Ge₄S₂SeTe (space group P2₁/m), (010) surface, 5.9 Å film by DFT (PBEsol) -> mean distance to the nearest neighbour 2.433 Å, distance between the film's outermost nuclei 4.196 Å, shortest distance between two atoms 2.214 Å
FeGeMn₂N (space group I4/mcm) by LAK -> calculated band gap 0.00 eV
lanthanum dititanate, (110) surface slab, about 12 Å thick (on the ordered crystal's own axes), with Se for the outermost O by HISS -> calculated band gap 4.35 eV
Cu₃MgZn₂, (10-10) surface slab, about 11 Å thick, with Ag for the outermost Cu by SG4 -> calculated band gap 0.00 eV
BaGaPZn₂ (space group I4mm), neutral Ga antisite on the Zn site (Ga_Zn), 25-atom cell, from the pure elements by WC (remark: doubtful: it includes the strain energy of another functional's geometry) -> formation energy -0.01 eV
Ca₂I₆Mn, isolated sheet by DFT (PBEsol) -> electron affinity 3.98 eV
Y3Zr3TaN8 (space group R-3m), neutral Y interstitial, 60-atom cell, from the pure elements by OFR2 (remark: doubtful: it includes the strain energy of another functional's geometry) -> formation energy -3.55 eV
Ag₆AuPd (space group P-6m2), neutral Ag vacancy (V_Ag) (site 2 of 2), 24-atom cell, from the pure elements by MACE-MPA-0 (machine-learned potential) -> formation energy 0.88 eV
At2Br, I substituting for Br in a sheet, 1 in 12 by r2SCAN+D4 (remark: doubtful) -> ionization potential 6.16 eV
EuCa2Pb4 (space group Immm) by DFT (r2SCAN) -> net magnetic moment 1.00 μB per atom
In₂S₂Se (space group I4₁md), P on the S site (P_S), 1 in 16 by TM (remark: doubtful: it includes the strain energy of another functional's geometry) -> substitution energy 2.28 eV
TaMn4Cr (space group Amm2) by DFT (PBEsol) -> density of states within about 0.4 eV of the Fermi level 1.112 states/eV per atom, spin polarisation near the Fermi level 35.05 %, largest spin moment on one atom 2.332 μB, energy of mixing from TaCr5 and TaMn5 in the Cmmm structure -32.88 meV/atom